First-principles data

| compound | symmetry | system | method | remark | result |
|---|---|---|---|---|---|
| cubic Rh₂CuGa | Fm3̄m | - | r2SCAN+SOC | - | mean atomic volume 13.1 A^3/atom |
| HfTi5Mo2Ga4 | C2/m | - | PBEsol | - | lowest q = 0 optical phonon frequency ν_opt (minus sign if imaginary) 80.58 1/cm |
| trigonal Mg₂HgZn₃S₆ | P3m1 | - | HSE06 | - | calculated energy gap 2.10 eV |
| orthorhombic AgCu₂AsSe₄ | Pmn2₁ | cell parameters taken from AgCu₂AsS₄ | PBEsol | - | DOS within ~0.4 eV of EF 0.551 states/eV per atom |
| tetragonal KNa₂VO₄ | I4̄2m | P = 7.5 GPa | r2SCAN | - | mean atomic volume 13.2 A^3/atom |
| rhombohedral Ca₃MgC₄N₈ | R3̄m | - | r2SCAN | - | me* 0.59 m0 |
| Sc3Zr | Pmm2 | - | PBEsol | - | resistivity ρ at 300 K 72.7 μΩ·cm |
| tetragonal CuAgHgSnS₄ | I4̄ | ε_biax = +2.25% in the (001) plane, all other strains zero | B3PW91 | - | calculated Eg^dir 0.922 eV |
| tetragonal AlB₃N₄ | P4̄m2 | uniaxial strain ∥ [110]: +3% | vdW-DF3-opt1 | - | E_strain 9.097 meV/atom; σ (uniaxial, tension positive) 14.37 GPa |
| cubic Fr₂TlInCl₆ | Fm3̄m | - | AK13 | - | calculated energy gap 3.49 eV |
| orthorhombic BaCaZnAg | Amm2 | - | PBEsol | - | ΔHf -0.20 eV atom⁻¹ |
| rhombohedral MoPd₄ | R3̄m | -1.5% isotropic strain within the (0001) plane | MEAM (force field) | - | E_strain 6.348 meV/atom; half-trace of the in-plane stress tensor (compression negative) -4.769 GPa |
| orthorhombic Na₃PS₄ | Pmn2₁ | cell parameters taken from Ag₃PS₄ | r2SCAN | - | lowest q = 0 optical phonon frequency ν_opt (minus sign if imaginary) 51.16 1/cm |
| tetragonal LaNi₂P₂ | I4/mmm | P = 6 GPa | r2SCAN | - | lowest q = 0 optical phonon frequency ν_opt (minus sign if imaginary) 100.4 1/cm |
| triclinic As₂OSeS | P1 | -2.4% isotropic strain within the (010) plane | rVV10 | without LO-TO splitting | maximum zone-center phonon frequency (no LO-TO splitting) 659 1/cm |
| trigonal MgZn₇S₅Se₃ | P3m1 | - | r2SCAN+rVV10 | - | me* 0.18 m0 |